DFT results

Compound	Functional	Remark	Result
Rh(001)/LaAlO₃(101̄0) (rhombohedral perovskite structure)	r2SCAN+rVV10	this method failed a lab check: a work of adhesion's change between two substrates	ideal work of separation (W_sep) 1.52 J/m^2; work of adhesion (capped at twice the metal surface energy) 1.52 J/m^2; contact angle 120 °
PdSe2 on MoTeS	r2SCAN+rVV10 with HSE06 band edges	this method failed a lab check: barrier for holes	band offset VBM(MoTeS) − VBM(PdSe₂) -0.200 eV
AlP(100)/BaO₂(001) stack	r2SCAN+rVV10	-	separation work 0.858 J/m^2; closest atomic contact across the interface 1.67 angstrom; potential step due to the interface dipole 0.823 eV
Im-3m Nb(111) on Immm RbO(011)	r2SCAN+rVV10	this method failed a lab check: work of separation	separation work 2.06 J/m^2